Q: What does GGA-PBEsol give for SrPtSb (P-6m2, hexagonal)?
A: The resistivity at 300 K is 27.8 μΩ cm.